Formula, Space group, Theory, net magnetization [μB per atom]
MnNi2, I41/amd, DFT (PBEsol), 1.41